Formula & Space group & Method & Result \\
\hline
Eu$_2$AlTaO$_6$ & No. 148 & HSE06 & HSE06 band gap 1.97 eV \\
LuHfBO$_5$ & No. 15 & PBE & average volume per atom 11.4 Å³ per atom \\
Na$_2$AgCl$_3$ & No. 166 & the learned potential PET-MAD, at its own relaxed structure and not DFT's & MLIP-relaxed volume 21.92 Å³ per atom; MLIP formation energy of the MLIP-relaxed structure -1.595 eV/atom; energy above the hull after geometry optimization with a machine-learning force field alone 25 meV per atom \\
GaAlGe$_2$Te$_2$ & No. 11 & r2SCAN & formation enthalpy -0.33 eV/atom \\
K$_2$NbRhP$_2$ & No. 72 & r²SCAN+rVV10 & net magnetization 0.00 μB/atom \\
CsK$_4$Br$_5$ & No. 51 & r2SCAN & crystal density 2.51 g cm⁻³; cohesive energy 3.00 eV/atom \\
CeCrB$_4$ & No. 65 & r2SCAN & maximum local magnetic moment 1.60 μB; spontaneous magnetization 0.00 T; magnitude of the spin polarisation of the Fermi-level density of states 0.0 %; energy by which FM order is favored over the best competing order -17 meV per magnetic atom \\
VRe$_6$B$_3$ & No. 186 & r2SCAN & net magnetization 0.00 μB/atom \\